Computed values

GeSi4 (space group I-4m2) by HSE06 hybrid DFT → calculated band gap Eg 1.12 eV; vs measured: Si0.8Ge0.2 (alloy, amorphous): optical gap 1.62 eV (film, hydrogenated (a-Si1-xGex:H), glow discharge)
Ge2MgSSe2 (space group P-3m1) by B1WC → calculated band gap Eg 0.98 eV